KAgTa2O6 (P4/mmm), 1 + 1 superlattice
functional: HSE06@PBE
theoretical bandgap energy: 3.88 eV